Computed values

When a nanosheet of rhombohedral PbSe3Sn in R3m (layer count 2) is calculated with rev-vdW-DF2, the density of electronic states g(E) within roughly 0.2 eV on either side of the Fermi level is 0.324 states/eV per atom. When a (1 1 0) slab of cubic ReRuTi2 in Fm-3m (4.4 Å thick) is calculated with DFT-PBE, the density of electronic states g(E) within roughly 0.2 eV on either side of the Fermi level is 1.151 states/eV per atom.